Simulation summary

We ran transition-state theory on HSE06-D3(BJ)//r2SCAN+rVV10 on the reaction Ru(tmm)(CO)3 → Ru(tmm)(CO)2* + CO (Ru(tmm)(CO)3 = tricarbonyl(trimethylenemethane)ruthenium) at a full inhibitor layer of ethanol (bound by EtOH + OH* → C2H5O* + H2O; 5.4 per nm²) on OH-terminated amorphous Al2O3 (7.2 OH nm⁻²) (1.11 nm² surface unit cell, gas-phase pressure of 10 Pa) (remark: not checked against measurements; from a constrained structure, not a true saddle; one patch of a glass that a learned potential made; the slab has a lower form; with estimated vibrations) and found that its log10 of the forward rate constant from the adsorbed state (s⁻¹) at 250 °C is -32.6.
When an O atom (bonded to 2 In and 3 Zn; 3.41 Å from the defect) at interstitial H (charge -1; as a hydroxyl; nearest metals Zn at 2.5 Å, Zn at 2.5 Å, Zn at 2.6 Å, Zn at 2.6 Å and In at 2.7 Å) in amorphous In-Zn mixed oxide with a molar In-to-Zn ratio of 1:2 is calculated with HSE06 on r2SCAN geometries (remark: such values missed their lab check; a learned potential made the glass; it may ionize in a larger cell; metals trap two of the electrons, and in HSE06 such forms are almost never as stable as charge +1), the ¹⁷O NMR quadrupolar coupling parameter C_Q is 3.04 MHz.
When the [1-10] step on the (110) surface of copper (Fm-3m) (one atomic layer in height, derived from (5 5 -1) without reconstruction, steps separated by terraces of width 8.9 Å) is calculated with LDA on rescaled PBEsol geometries (remark: rough, as it depends on the slab's thickness; such dipoles came out smaller than the few measured ones), the step dipole per period along the edge (positive values lower the work function) is -0.014 D.
We ran optB88-vdW//r2SCAN+rVV10 on the reaction Hf(OiPr)4 → Hf(OiPr)3* + OiPr* (Hf(OiPr)4 = tetraisopropoxohafnium) on a-WO3 with 4.1 OH/nm² (W native oxide model) (cell footprint 1.46 nm²) (remark: r2SCAN+rVV10 missed its lab check on barriers; one patch of a glass that a learned potential made) and found that its surface reaction barrier starting from the adsorbed state is 0.80 eV and its TS energy relative to separated reactants is -1.74 eV.